Simulation summary

Calculations on chalcopyrite CuAlS₂ with rSCAN yield an average electron effective mass of 0.23 m_e. When it is measured, the electron mass is 0.12 m_e (single crystal, exciton reflectivity analysis).